Calculated properties

[r²SCAN] SrRb2Sb2O7 (I4/mmm): volume = 14.9 Å^3/atom
[PBE] CaOsBeH6 (R3m): volume = 9.3 Å^3/atom